First-principles data

At the TASK on r2SCAN geometries level, 4H-SiC:Cd (P63mc, [Cd] = 3.0×10²¹ cm⁻³, 6.25% of Si sites) (charge-neutral periodic doping, hexagonal site bonded to 4 carbon atoms, cell fixed to the undoped r2SCAN lattice, dopant site symmetry 3m, no spin-orbit interaction) (remark: not checked against measurements; another form is close in energy, and other methods may prefer it; the valence band edge is ill-defined) shows a calculated mean position of the second-lowest majority-spin-channel impurity band within the gap with respect to the valence-band top of 0.64 eV, a calculated lower band edge of the next-to-lowest majority-spin impurity band in the gap, above E_V of 0.070 eV, a calculated E_top of the second-lowest majority-spin gap impurity band, referenced to E_V of 0.97 eV, a fractional occupancy of the second-lowest impurity band in the band gap, majority spin of 33 %, a Cd character of the second-lowest majority-spin impurity band in the band gap of 21 % and a site-projected weight on the neighbors of Cd (second in-gap impurity band from the bottom, majority spin) of 57 %.
At the TASK on r2SCAN geometries level, AlN (P63mc) with C on 6.25% of the Al sites (3.0×10²¹ cm⁻³) (periodic array of neutral dopants, at the undoped r2SCAN lattice, site symmetry m, no spin-orbit coupling) (remark: not checked against measurements) shows a calculated mean position of the second-lowest majority-spin-channel impurity band within the gap with respect to the valence-band top of 3.22 eV, a calculated lower band edge of the next-to-lowest majority-spin impurity band in the gap, above E_V of 3.07 eV, a calculated E_top of the second-lowest majority-spin gap impurity band, referenced to E_V of 3.33 eV, a fractional occupancy of the second-lowest impurity band in the band gap, majority spin of 100 %, a C character of the second-lowest majority-spin impurity band in the band gap of 49 % and a site-projected weight on the neighbors of C (second in-gap impurity band from the bottom, majority spin) of 33 %.